Calculated properties

DFT-r2SCAN run on BaSeO3 [Pnma] finished: 5p-projected electron count per Ba site in the occupied bands = 5.9, occupied Ba 5p band center relative to the valence band maximum = -10.40 eV, 4p-projected electron count per Se site in the occupied bands = 2.2, occupied Se 4p band center relative to the valence band maximum = -4.59 eV, 2p-projected electron count per O site in the occupied bands = 5.0, occupied O 2p band center relative to the valence band maximum = -2.22 eV
DFT-r2SCAN run on Mg3Rh2PdSn3 [P-62m] finished: 5p-projected electron count per Sn site in the occupied bands = 3.1, mean energy of the filled tin 5p states measured from the Fermi level = -3.47 eV
r²SCAN+rVV10 run on C10H8N8 [P-1] finished: 2p-projected electron count per C site in the occupied bands = 2.5, occupied C 2p band center relative to the valence band maximum = -5.36 eV, 1s-projected electron count per H site in the occupied bands = 0.6, occupied H 1s band center relative to the valence band maximum = -6.16 eV, 2p-projected electron count per N site in the occupied bands = 3.4, occupied N 2p band center relative to the valence band maximum = -4.12 eV
r²SCAN+rVV10 run on CuSbAsTe [R-3m] finished: 3d-projected electron count per Cu site in the occupied bands = 9.7, mean energy of the filled copper 3d states measured from the Fermi level = -3.09 eV, 5s-projected electron count per Sb site in the occupied bands = 1.8, mean energy of the filled antimony 5s states measured from the Fermi level = -9.04 eV, 5p-projected electron count per Sb site in the occupied bands = 2.9, mean energy of the filled antimony 5p states measured from the Fermi level = -3.41 eV
DFT-r2SCAN run on Ag3ZnCr8Se16 [R3m] finished: 4d-projected electron count per Ag site in the occupied bands = 9.7, mean energy of the filled silver 4d states measured from the Fermi level = -3.82 eV, 3d-projected electron count per Zn site in the occupied bands = 10, mean energy of the filled zinc 3d states measured from the Fermi level = -6.96 eV, 3d-projected electron count per Cr site in the occupied bands = 4.7, mean energy of the filled chromium 3d states measured from the Fermi level = -2.01 eV
r²SCAN+U run on Li6MnFe(CO3)2(PO4)2 [Pm] finished: 3d-projected electron count per Mn site in the occupied bands = 5.2, occupied Mn 3d band center relative to the valence band maximum = -2.42 eV, 3d-projected electron count per Fe site in the occupied bands = 6.2, occupied Fe 3d band center relative to the valence band maximum = -3.11 eV, 2p-projected electron count per C site in the occupied bands = 1.4, occupied C 2p band center relative to the valence band maximum = -7.18 eV
DFT-r2SCAN run on K2Ti2Sn2O7 [P-3m1] finished: 3p-projected electron count per K site in the occupied bands = 6.0, occupied K 3p band center relative to the valence band maximum = -12.84 eV, 3d-projected electron count per Ti site in the occupied bands = 2.1, occupied Ti 3d band center relative to the valence band maximum = -3.84 eV, 5s-projected electron count per Sn site in the occupied bands = 1.5, occupied Sn 5s band center relative to the valence band maximum = -4.24 eV
DFT-r2SCAN run on Pd2PtBi4 [R-3m] finished: 4d-projected electron count per Pd site in the occupied bands = 9.3, mean energy of the filled palladium 4d states measured from the Fermi level = -3.15 eV, 5d-projected electron count per Pt site in the occupied bands = 9.1, mean energy of the filled platinum 5d states measured from the Fermi level = -3.16 eV, 6s-projected electron count per Bi site in the occupied bands = 1.9, mean energy of the filled bismuth 6s states measured from the Fermi level = -10.99 eV
DFT-r2SCAN run on Ca16Mg12Ga [Cm] finished: 4s-projected electron count per Ga site in the occupied bands = 1.8, mean energy of the filled gallium 4s states measured from the Fermi level = -5.74 eV, 4p-projected electron count per Ga site in the occupied bands = 3.8, mean energy of the filled gallium 4p states measured from the Fermi level = -1.42 eV
r²SCAN+rVV10 run on La3Sb2O [Pnma] finished: 5p-projected electron count per Sb site in the occupied bands = 3.8, mean energy of the filled antimony 5p states measured from the Fermi level = -2.39 eV, 2p-projected electron count per O site in the occupied bands = 4.7, mean energy of the filled oxygen 2p states measured from the Fermi level = -5.06 eV
r²SCAN+U run on Rb2KCoF6 [C2/m] finished: 2p-projected electron count per F site in the occupied bands = 5.7, occupied F 2p band center relative to the valence band maximum = -1.82 eV
DFT-r2SCAN run on LaCo2Si4 [Pnma] finished: 5d-projected electron count per La site in the occupied bands = 2.4, mean energy of the filled lanthanum 5d states measured from the Fermi level = -3.30 eV, 4f-projected electron count per La site in the occupied bands = 0.2, mean energy of the filled lanthanum 4f states measured from the Fermi level = -2.05 eV, 3d-projected electron count per Co site in the occupied bands = 8.1, mean energy of the filled cobalt 3d states measured from the Fermi level = -2.40 eV
DFT-r2SCAN run on LaFe2Al9 [P6/mmm] finished: 5d-projected electron count per La site in the occupied bands = 1.9, mean energy of the filled lanthanum 5d states measured from the Fermi level = -2.41 eV, 4f-projected electron count per La site in the occupied bands = 0.2, mean energy of the filled lanthanum 4f states measured from the Fermi level = -0.97 eV, 3d-projected electron count per Fe site in the occupied bands = 7.2, mean energy of the filled iron 3d states measured from the Fermi level = -1.70 eV
DFT-r2SCAN run on TaMoIrPt [Pmmm] finished: 5d-projected electron count per Ta site in the occupied bands = 3.9, mean energy of the filled tantalum 5d states measured from the Fermi level = -3.06 eV, 4d-projected electron count per Mo site in the occupied bands = 5.3, mean energy of the filled molybdenum 4d states measured from the Fermi level = -2.70 eV, 5d-projected electron count per Ir site in the occupied bands = 7.9, mean energy of the filled iridium 5d states measured from the Fermi level = -3.44 eV
r²SCAN+U run on Na5UO5 [C2/m] finished: 6d-projected electron count per U site in the occupied bands = 1.7, occupied U 6d band center relative to the valence band maximum = -3.76 eV, 5f-projected electron count per U site in the occupied bands = 2.6, occupied U 5f band center relative to the valence band maximum = -1.47 eV, 2p-projected electron count per O site in the occupied bands = 5.0, occupied O 2p band center relative to the valence band maximum = -2.67 eV
r²SCAN+rVV10 run on C12H10Cl2HgN2 [P-1] finished: 2p-projected electron count per N site in the occupied bands = 3.6, occupied N 2p band center relative to the valence band maximum = -4.53 eV, 1s-projected electron count per H site in the occupied bands = 0.7, occupied H 1s band center relative to the valence band maximum = -5.72 eV, 5d-projected electron count per Hg site in the occupied bands = 10, occupied Hg 5d band center relative to the valence band maximum = -5.23 eV
DFT-r2SCAN run on Ni5Ge2 [Cccm] finished: 3d-projected electron count per Ni site in the occupied bands = 8.9, mean energy of the filled nickel 3d states measured from the Fermi level = -2.02 eV, 4s-projected electron count per Ge site in the occupied bands = 1.5, mean energy of the filled germanium 4s states measured from the Fermi level = -9.82 eV, 4p-projected electron count per Ge site in the occupied bands = 3.1, mean energy of the filled germanium 4p states measured from the Fermi level = -4.66 eV
DFT-r2SCAN run on HfNi9Ge2 [P4/mmm] finished: 4p-projected electron count per Ge site in the occupied bands = 3.1, mean energy of the filled germanium 4p states measured from the Fermi level = -4.92 eV
r²SCAN+rVV10 run on Sr2GeTeSe5 [Cmc21] finished: 4s-projected electron count per Ge site in the occupied bands = 1.5, mean energy of the filled germanium 4s states measured from the Fermi level = -8.95 eV, 4p-projected electron count per Ge site in the occupied bands = 2.3, 5s-projected electron count per Te site in the occupied bands = 1.9, mean energy of the filled tellurium 5s states measured from the Fermi level = -11.87 eV, 5p-projected electron count per Te site in the occupied bands = 3.5
DFT-r2SCAN run on SrEu2Ti2O7 [I4/mmm] finished: 5d-projected electron count per Eu site in the occupied bands = 0.9, occupied Eu 5d band center relative to the valence band maximum = -5.02 eV, 4f-projected electron count per Eu site in the occupied bands = 6.8, occupied Eu 4f band center relative to the valence band maximum = -0.17 eV, 3d-projected electron count per Ti site in the occupied bands = 2.0, occupied Ti 3d band center relative to the valence band maximum = -5.82 eV
DFT-r2SCAN run on BaNi8P4 [I4/m] finished: 5p-projected electron count per Ba site in the occupied bands = 6.0, mean energy of the filled barium 5p states measured from the Fermi level = -13.60 eV, 3d-projected electron count per Ni site in the occupied bands = 8.9, mean energy of the filled nickel 3d states measured from the Fermi level = -2.37 eV, 3p-projected electron count per P site in the occupied bands = 4.0, mean energy of the filled phosphorus 3p states measured from the Fermi level = -5.09 eV
r²SCAN+U+rVV10 run on Tl2MnCl2F2 [I4/mmm] finished: 3p-projected electron count per Cl site in the occupied bands = 5.5, occupied Cl 3p band center relative to the valence band maximum = -2.44 eV, 2p-projected electron count per F site in the occupied bands = 5.7, occupied F 2p band center relative to the valence band maximum = -3.97 eV
DFT-r2SCAN run on TaNb14Ir [Cmmm] finished: 5d-projected electron count per Ta site in the occupied bands = 4.0, mean energy of the filled tantalum 5d states measured from the Fermi level = -1.74 eV, 4d-projected electron count per Nb site in the occupied bands = 4.2, mean energy of the filled niobium 4d states measured from the Fermi level = -1.74 eV, 5d-projected electron count per Ir site in the occupied bands = 7.8, mean energy of the filled iridium 5d states measured from the Fermi level = -3.44 eV
DFT-r2SCAN run on Ni4Pt2Ga [P1] finished: 4p-projected electron count per Ga site in the occupied bands = 2.6, mean energy of the filled gallium 4p states measured from the Fermi level = -4.55 eV
DFT-r2SCAN run on Ba3Ir2Ga4 [C2/m] finished: 4p-projected electron count per Ga site in the occupied bands = 2.4, mean energy of the filled gallium 4p states measured from the Fermi level = -2.15 eV
r²SCAN+rVV10 run on Sr8Bi4H2O [I4/mmm] finished: 6s-projected electron count per Bi site in the occupied bands = 1.8, occupied Bi 6s band center relative to the valence band maximum = -9.73 eV, 6p-projected electron count per Bi site in the occupied bands = 4.9, occupied Bi 6p band center relative to the valence band maximum = -1.16 eV, 2p-projected electron count per O site in the occupied bands = 5.4, occupied O 2p band center relative to the valence band maximum = -3.20 eV
DFT-r2SCAN run on ZrTiCSe [P-6m2] finished: 4p-projected electron count per Se site in the occupied bands = 4.6, mean energy of the filled selenium 4p states measured from the Fermi level = -4.63 eV
DFT-r2SCAN run on HfFe3Ge2 [P63/mmc] finished: 4p-projected electron count per Ge site in the occupied bands = 3.2, mean energy of the filled germanium 4p states measured from the Fermi level = -4.04 eV
r²SCAN+U run on Ni3Fe2Sb(PO4)6 [R3] finished: 5p-projected electron count per Sb site in the occupied bands = 1.1, mean energy of the filled antimony 5p states measured from the Fermi level = -7.57 eV, 3p-projected electron count per P site in the occupied bands = 1.1, mean energy of the filled phosphorus 3p states measured from the Fermi level = -5.62 eV, 2p-projected electron count per O site in the occupied bands = 5.1, mean energy of the filled oxygen 2p states measured from the Fermi level = -3.53 eV
DFT-r2SCAN run on Tb2NiAs2 [P63/mmc] finished: 5d-projected electron count per Tb site in the occupied bands = 2.1, 3d-projected electron count per Ni site in the occupied bands = 9.0, mean energy of the filled nickel 3d states measured from the Fermi level = -1.63 eV, 4s-projected electron count per As site in the occupied bands = 1.5, mean energy of the filled arsenic 4s states measured from the Fermi level = -11.15 eV, 4p-projected electron count per As site in the occupied bands = 3.9
DFT-r2SCAN run on Y2Ir3ZnGa4 [P-4m2] finished: 4d-projected electron count per Y site in the occupied bands = 1.9, mean energy of the filled yttrium 4d states measured from the Fermi level = -2.86 eV, 5d-projected electron count per Ir site in the occupied bands = 8.2, mean energy of the filled iridium 5d states measured from the Fermi level = -2.75 eV, 3d-projected electron count per Zn site in the occupied bands = 9.9, mean energy of the filled zinc 3d states measured from the Fermi level = -7.63 eV
DFT-r2SCAN run on ZrPtGa [P-62c] finished: 4d-projected electron count per Zr site in the occupied bands = 2.9, mean energy of the filled zirconium 4d states measured from the Fermi level = -2.74 eV, 5d-projected electron count per Pt site in the occupied bands = 8.8, mean energy of the filled platinum 5d states measured from the Fermi level = -4.18 eV, 4s-projected electron count per Ga site in the occupied bands = 1.2, mean energy of the filled gallium 4s states measured from the Fermi level = -7.07 eV